Computed values

V3B2 (P4/mbm), Au substituting for V (12-fold site), 1 in 18 | DFT-HSE06 (remark: doubtful: it includes the strain energy of another functional's geometry) | substitutional energy: 2.76 eV
Hf5 In2 Nb1 (C2/m, No. 12), Zn_In, on 1 of 8 sublattice sites | DFT-HSE06 (remark: doubtful: it includes the strain energy of another functional's geometry) | substitutional energy: 0.44 eV
Ti₂GaN MAX phase, Au_Ga, on 1 of 8 sublattice sites | r2SCAN+SOC | substitutional energy: 0.33 eV
LiSr3IrO6 (R-3c), Pd substituting for Ir, 1 in 4 | DFT-r2SCAN (remark: doubtful) | substitutional energy: 0.93 eV
Co2 La3 Ni4 (C2/m, No. 12), Ba_La (site 2 of 2), on 1 of 9 sublattice sites | DFT-r2SCAN | substitutional energy: 1.43 eV
IrNi3Ge2 (Pmc21), Si substituting for Ge (next to 4 Ir and 5 Ni), 1 in 8 | DFT-HSE06 | substitutional energy: -0.96 eV
Ba1 C2 F2 O6 Pb2 (R3̄m, No. 166), Cu_Pb, on 1 of 8 sublattice sites | r2SCAN+rVV10 (remark: doubtful: it includes the strain energy of another functional's geometry) | substitutional energy: 2.99 eV
Ru1 V8 (I4/mmm, No. 139), Cr_V (next to 2 Ru and 6 V), on 1 of 24 sublattice sites | r2SCAN+rVV10 | substitutional energy: 0.39 eV
Ni7Sn (P-6m2), Pt substituting for Ni (site 1 of 3), 1 in 21 | DFT-r2SCAN | substitutional energy: -0.64 eV
Ca2AuGe2 (C2/m), Ti substituting for Ca (11-fold site), 1 in 12 | DFT-r2SCAN | substitutional energy: 1.82 eV
Ni1 Pt1 Rh1 W1 (I4̄m2, No. 119), Cu_Pt, on 1 of 8 sublattice sites | r2SCAN+rVV10 | substitutional energy: 1.11 eV
Ba1 N6 (P2₁/m, No. 11), Sr_Ba, on 1 of 4 sublattice sites | DFT-HSE06 (remark: doubtful: it includes the strain energy of another functional's geometry) | substitutional energy: 0.28 eV
Cd3 Hg1 S2 Se2 (R3m, No. 160), In_Hg, on 1 of 4 sublattice sites | DFT-PBEsol (remark: doubtful) | substitutional energy: -0.38 eV
MnRh2Al (Fm-3m), Ni substituting for Mn, 1 in 8 | AM05 (remark: doubtful: it includes the strain energy of another functional's geometry) | substitutional energy: 0.53 eV
Al2 Ga1 In1 O6 (R3m, No. 160), Si_In, on 1 of 4 sublattice sites | SevenNet-l3i5 (machine-learned potential) | substitutional energy: -1.91 eV
As1 Mg2 P3 Si2 (C2, No. 5), Te_P (site 2 of 2), on 1 of 12 sublattice sites | AM05 (remark: doubtful: it includes the strain energy of another functional's geometry) | substitutional energy: 1.28 eV
C2 Hf1 Nb2 (C2/m, No. 12), Zr_Hf, on 1 of 7 sublattice sites | vdW-DF3-opt2 (remark: doubtful: it includes the strain energy of another functional's geometry) | substitutional energy: 0.03 eV
In7 Pd3 (Im3̄m, No. 229), Pt_Pd, on 1 of 12 sublattice sites | PET-OMat-S (machine-learned potential) | substitutional energy: -0.18 eV
S2 Se4 Zr3, Bi_Se (site 1 of 2) in a sheet, on 1 of 12 sublattice sites | DFT (LDA) (remark: doubtful: it includes the strain energy of another functional's geometry) | substitutional energy: 2.53 eV
ringwoodite (Mg₂SiO₄), Te_Si, on 1 of 8 sublattice sites | r2SCAN+D4 | substitutional energy: 7.59 eV
As1 S1 (P2₁2₁2₁, No. 19), Se_S (site 1 of 2), on 1 of 16 sublattice sites | HSE06+D3(BJ) (remark: doubtful: it includes the strain energy of another functional's geometry) | substitutional energy: 0.24 eV
N5 Ti2 V1 Zr2 (R3̄m, No. 166), Sn_Zr, on 1 of 8 sublattice sites | OFR2 (remark: doubtful: it includes the strain energy of another functional's geometry) | substitutional energy: 6.30 eV
Ga2 In1 P3 (Pmn2₁, No. 31), Ge_P (next to 1 Ga and 3 In), on 1 of 12 sublattice sites | DFT (LDA) | substitutional energy: 1.35 eV
Al3 Mo2 V2 (R3̄m, No. 166), W_Mo, on 1 of 8 sublattice sites | mBEEF (remark: doubtful: it includes the strain energy of another functional's geometry) | substitutional energy: 0.30 eV
Au2 Sb1 (P6₃/mmc, No. 194), Sn_Sb, on 1 of 8 sublattice sites | rMS-RPBEl (remark: doubtful: it includes the strain energy of another functional's geometry) | substitutional energy: -0.32 eV
Au3 Lu3 Sb4 (I4̄3d, No. 220), Hf_Lu, on 1 of 12 sublattice sites | DFT-PBEsol (remark: doubtful) | substitutional energy: 1.69 eV
Au2 Mg1 Sn1 (P4/mmm, No. 123), In_Au, on 1 of 16 sublattice sites | DFT-HSE06 | substitutional energy: 0.74 eV
Ga1 Ir4 Ti1 Zn2 (P4/mmm, No. 123), Nb_Ti, on 1 of 4 sublattice sites | DFT-r2SCAN | substitutional energy: 0.95 eV
K2 O6 Ru1 Sc1 (Fm3̄m, No. 225), Ba_K, on 1 of 8 sublattice sites | PET-OMat-S (machine-learned potential) | substitutional energy: -3.56 eV
double perovskite Sr₂AlTaO₆ (Fm3̄m, No. 225), Lu_Sr, on 1 of 8 sublattice sites | DFT-PBEsol | substitutional energy: 1.85 eV
SrZn2P2 (I4/mmm), Ag substituting for Zn, 1 in 10 | DFT-HSE06 (remark: doubtful: it includes the strain energy of another functional's geometry) | substitutional energy: 1.12 eV
Ag1 O2 Rb1 (C2/c, No. 15), P_O, on 1 of 16 sublattice sites | r2SCAN+D4 (remark: doubtful: it includes the strain energy of another functional's geometry) | substitutional energy: 2.59 eV